crystal; space group; theory; result
Rb3Li2ScF9; P-3m1; HSE06 hybrid DFT; calculated bandgap energy 0.00 eV
Hf4NiIr3; I4/mmm; r2SCAN meta-GGA; ΔHf -0.84 eV per atom
LaAgAl3; I4mm; r2SCAN meta-GGA; "rigidity modulus 47.0 GPa; tensile modulus 118 GPa; negative ratio of transverse to axial strain 0.26; density 5.16 g/cm^3; bulk modulus B 81.9 GPa; universal anisotropy factor AU 0.36"
Ba3OSeS; P21/m; r²SCAN+rVV10; "EFG Vzz (S) 1.34 ×10²¹ V/m²; S-site field-gradient asymmetry parameter 0.39; size of the S NMR quadrupolar coupling CQ 2.25 MHz; highest-frequency S NQR line 1.15 MHz"
CuTiF6; I4/mmm; HSE06 hybrid DFT; calculated bandgap energy 4.20 eV
ZrTi2Co; Cmcm; r2SCAN meta-GGA; maximum ρλ over the transport axes 22.4 ×10⁻¹⁶ Ω m²
LaNiO3; R-3c; r²SCAN+U; "bare conduction-electron plasma energy Ep 2.94 eV; minimum unscreened plasma energy over polarizations 2.89 eV; lowest plasmon excitation energy 10.75 eV; solar absorptance at zero transmittance 70 %; visible transmittance T_vis at a film thickness of 10 nm 74 %; width of the photon-energy range with hyperbolic dispersion 0.00 eV"
CeY2S3; Immm; r2SCAN meta-GGA; ΔHf -2.29 eV per atom
Ba2Sr2CaTi5O15; Pm; r2SCAN meta-GGA; "rigidity modulus 65.9 GPa; tensile modulus 169 GPa; negative ratio of transverse to axial strain 0.28; density 5.23 g/cm^3; bulk modulus B 122 GPa; universal anisotropy factor AU 1.3"
RbBCl4; P-421c; r2SCAN meta-GGA; r²SCAN bandgap excluding SOC 6.04 eV
RhAt3; C2/m; r²SCAN+rVV10 shifted to the HSE06 gap; "refractive index in the long-wavelength limit 3.30; high-frequency dielectric constant ε∞ 10.9; real part of the complex refractive index at 589 nm 4.22; long-wavelength Δn 0.214; Δn(589 nm) 0.769; absorption threshold for vertical transitions at α = 1 μm⁻¹ 1.49 eV"
Ba2AgAlS4; P21/c; HSE06 hybrid DFT; "calculated Eg (direct) 3.02 eV; calculated fundamental gap including spin–orbit effects 3.01 eV"
ScRuPdGa; F-43m; r2SCAN meta-GGA; "average partial charge on scandium by Bader partitioning 1.55 e; average partial charge on ruthenium by Bader partitioning -0.90 e; average partial charge on palladium by Bader partitioning -0.90 e; average partial charge on gallium by Bader partitioning 0.26 e"
Y2MgZn2; Cmmm; r2SCAN meta-GGA; "4d-projected local density of states at the Fermi level per eV per yttrium atom 1.61; 3d-projected local density of states at the Fermi level per eV per zinc atom 0.019"
C7H10FO7PS; P-1; r²SCAN+rVV10; conduction-band effective mass 20.00 m0
Mg4Zn3; P63/m; r2SCAN meta-GGA; maximum ρλ over the transport axes 14.1 ×10⁻¹⁶ Ω m²
AgMn5I12; C2/m; r²SCAN+U+rVV10; silver site moment -0.14 μB
BaSb2Te4; Fdd2; r²SCAN+rVV10; "average partial charge on barium by Bader partitioning 1.39 e; average partial charge on antimony by Bader partitioning 0.65 e; average partial charge on tellurium by Bader partitioning -0.67 e"
Ti2Rh3Al; P-3m1; r2SCAN meta-GGA; "interband part of Im ε(ω) at a photon energy of 3 eV 18; interband part of Im ε(ω) at a photon energy of 5 eV 11"
Sn3As2S6; P-3; r²SCAN+rVV10; "calculated Eg (direct) 1.02 eV; calculated fundamental gap including spin–orbit effects 0.45 eV"
K5BaNbP4; Cc; HSE06 hybrid DFT; "calculated Eg (direct) 1.91 eV; calculated fundamental gap including spin–orbit effects 1.82 eV"
Sr2Ag7Al3; P2/m; r2SCAN meta-GGA; "silver 4d occupation number per atom 9.8; occupied Ag 4d band center relative to the Fermi level -5.19 eV; aluminum 3p occupation number per atom 2.8; occupied Al 3p band center relative to the Fermi level -2.76 eV"
C12H14Cl2N6O4; P-1; HSE06 hybrid DFT; calculated bandgap energy 3.61 eV
TlPdH2Cl8; P-1; r²SCAN+rVV10 shifted to the HSE06 gap; "n (λ = 589 nm, E at 31° to a) 2.07; refractive index at 589 nm in a direction 28° from the b axis 2.13; refractive index n for 589 nm light polarised normal to (001) 2.61"